P63/mmc Ho(10-10) on Pm-3m LaAlO3(110) by r²SCAN+rVV10 => shortest film–substrate distance 2.22 angstrom, interface dipole (ID) 0.65 eV
interface between Sc₃Si₅ and Si (001), with segregated Ga by r²SCAN with HSE06 band edges (remark: this method failed its lab check) => n-SBH 0.07 eV, p-SBH 1.05 eV
Sn (100) coating on diamond-structured C (001) by r²SCAN+rVV10 with HSE06 band edges => n-SBH 4.37 eV
CaO (100) [Fm3̄m] grown on OsAl₂ (001) [I4/mmm] by r²SCAN+rVV10 with HSE06 band edges => valence-band edge of CaO above that of OsAl₂ -4.61 eV, conduction-band edge of CaO above that of OsAl₂ -0.34 eV
NiAl (110) [Pm3̄m]/Cu₆Sn₅ (100) [C2/c] by r²SCAN+rVV10 => work of separation (WoS) 2.15 J/m^2, shortest film–substrate distance 2.39 angstrom, work function of NiAl minus that of Cu₆Sn₅ 0.36 eV
AgInTe₂ (001) [I4̄2d]/HgCdTe₂ (001) [P4̄m2] [zincblende (100)] by r²SCAN+rVV10 => interfacial separation energy per unit area 1.37 J/m^2, shortest cross-interface distance d_min 2.78 angstrom, interfacial dipole step Δ_dip -0.07 eV
Zr3In on 3C-SiC(110) by r2SCAN => interfacial energy 1.22 J/m^2
a-SiO₂/largely crystalline HfO₂ with a dipole layer of mixed oxide, 50% Lu plus 50% Nd by r²SCAN with HSE06's opening (remark: a learned potential made the glass; 4f levels left out) => theoretical Eg(slab) 5.072 eV
interface between W and ZnS (001) by r2SCAN => interfacial energy 2.02 J/m^2
TaIr₃ (111) [Pm3̄m]/La (0001) [P6₃/mmc] by r²SCAN+rVV10 => work of separation (WoS) 3.76 J/m^2, shortest film–substrate distance 2.65 angstrom, work function of TaIr₃ minus that of La 1.85 eV
Gd₂Ti₂O₇ (110) [Fd3̄m] with a Mo₃Al₂C (110) [P4₁32] overlayer by r²SCAN+rVV10 with HSE06 band edges (remark: this method failed a lab check: a barrier's change between two metals on one substrate; 4f levels left out) => n-SBH 0.62 eV, p-SBH 3.87 eV
I4/mmm TaNi2(001) on P-3m1 CaMg2N2(0001) by r²SCAN+rVV10 => shortest film–substrate distance 2.03 angstrom, interface dipole (ID) 2.98 eV
single-layer SnSe/In (001) by r²SCAN+rVV10 with HSE06 band edges (remark: this method failed a lab check: a barrier's change between two contacts, against spectra) => n-SBH 0.593 eV, p-SBH 0.952 eV
R-3m PdCoO2(01-12) on Imma BaPbO3(100) by r²SCAN+rVV10 => shortest film–substrate distance 1.77 angstrom, interface dipole (ID) -0.70 eV
Si₃N₄ (101̄0) [P31c]/Nb (110) [Im3̄m] by r²SCAN+rVV10 (remark: this method missed its lab check) => cross-plane DC dielectric constant of the film 7.84
Sb (0001) coating on ZrO2-terminated BaZrO₃ (001) by r²SCAN+rVV10 (remark: this method failed a lab check: a work of adhesion's change between two substrates) => interfacial cleavage energy 0.40 J/m^2, work of adhesion (limited to the metal's work of cohesion) 0.40 J/m^2
Si₀.₅Sm₀.₅O₁.₂₇N₀.₃₂/Si₃Ge insulator-semiconductor interface by r²SCAN with hybrid band edges (remark: a learned potential made the glass; this method failed its lab check; 4f levels left out) => conduction-band edge of Si₀.₅Sm₀.₅O₁.₂₇N₀.₃₂ above that of Si₃Ge 2.366 eV, valence-band edge of Si₃Ge above that of Si₀.₅Sm₀.₅O₁.₂₇N₀.₃₂ 2.153 eV
Rb₂Se (110) [Fm3̄m]/Ga₂O₃ (100) [C2/m] by r²SCAN+rVV10 => work of separation (WoS) 0.76 J/m^2, shortest film–substrate distance 2.53 angstrom, interface dipole (ID) -1.77 eV
Ge (111) [Fd3̄m]/Sr₂Si (100) [Pnma] by r²SCAN+rVV10 => work of separation (WoS) 1.68 J/m^2, shortest film–substrate distance 2.70 angstrom, interface dipole (ID) 2.87 eV
Pmn21 Cu2MgSiS4(110) on Pnma SrCaGe(101) by r²SCAN+rVV10 with HSE06 band edges => valence-band edge of Cu₂MgSiS₄ above that of SrCaGe -2.01 eV, conduction-band edge of Cu₂MgSiS₄ above that of SrCaGe 0.24 eV
P6/mmm YSi2(11-20) on I-42d AgInS2(101) by r²SCAN+rVV10 (remark: this method failed a lab check: work of separation) => work of separation (WoS) 0.91 J/m^2
Ir (001) coating on InTaO₄ (010) by r²SCAN+rVV10 (remark: this method failed a lab check: a work of adhesion's change between two substrates) => interfacial cleavage energy 1.82 J/m^2, work of adhesion (limited to the metal's work of cohesion) 1.82 J/m^2, Young's contact angle 119 deg
AgAuF₄ (101) [I4/mcm] with an Au (100) [Fm3̄m] overlayer by r²SCAN+rVV10 with HSE06 band edges (remark: this method failed a lab check: a barrier's change between two metals on one substrate) => n-SBH 0.91 eV, p-SBH 1.39 eV
SrSnO₃/KTaₓNb₁₋ₓO₃ (x = 0.25) on KTaO₃(001) by a dielectric-dependent hybrid+SOC => valence-band edge of SrSnO₃ above that of KTa₀.₂₅Nb₀.₇₅O₃ -0.618 eV, theoretical band gap of SrSnO₃ 4.530 eV, theoretical band gap of KTa₀.₂₅Nb₀.₇₅O₃ 3.022 eV